Calculated properties

LAK on r2SCAN geometries run on non-crystalline InGaZnO₄, Ga atom (bonded to 5 O; 3.95 Å from the defect) at an O vacancy (charge +2; the missing O was bonded to 3 In and 1 Zn; nearest metals In at 2.2 Å, In at 2.4 Å, Zn at 2.5 Å, In at 2.5 Å and Zn at 3.1 Å) (remark: such values missed their lab check; a learned potential made the glass) finished: nuclear quadrupole coupling constant C_Q of ⁷¹Ga = -15.8 MHz